DFT results

[DD-r²SCAN] 4H-SiC [P63mc], Ga on Si's site next to O on C's site, in its lowest form at each charge (remark: not checked against measurements): acceptor level (0/-) above Ev = 3.13 eV, dε(0/-1)/dP, referenced to the VBM = 10 meV/GPa, pressure coefficient of EC − ε(0/-1) = -7 meV/GPa
[r²SCAN+rVV10//rev-vdW-DF2] MnSn(CO)5Cl3 in the solid state, molecular crystal, space group P21/c, 8 formula units per primitive cell (remark: the same calculation in rev-vdW-DF2 missed its lab check on differences between like compounds; melting and decomposition are ignored; a very soft mode may overstate the entropy and pressure): log10(p_vap/Pa) at 25 °C = -1.8, log10(p_vap/Pa) at 75 °C = 0.9, log10(p_vap/Pa) at 125 °C = 2.8, equilibrium sublimation temperature at p = 1 Torr = 379 K
[rev-vdW-DF2] Si3H8 adsorbed on Si-terminated C54-TiSi2(111) precovered with 3.9 (Cp) per nm², 1.82 nm² cell (remark: it may split as it lands; the layer has a lower arrangement that the search missed): r_max(Si–H), adsorbate-internal bonds = 1.50 angstrom, internal Si-Si bond length of the adsorbate = 2.35 angstrom
[transition-state theory on r²SCAN+rVV10] vitreous Al3O3N, one Ne atom, at one cell's bottleneck, in a ring of 6 Al, 3 N and 3 O atoms, centred 1.12 Å from the nearest atom of the undisturbed glass, closest contact Ne to Al 2.12 Å (remark: not checked against measurements; a learned potential made the glass; bonds of the glass change; the top is approximate, as no saddle converged; uncertain by an order of magnitude or more; a real film may be far more permeable): cell-specific log10 permeability (mol/(m s Pa), dilute gas, T = 25 °C) = -73.1, cell-specific log10 permeability (mol/(m s Pa), dilute gas, T = 200 °C) = -51.2, cell-specific log10 permeability (mol/(m s Pa), dilute gas, T = 400 °C) = -40.1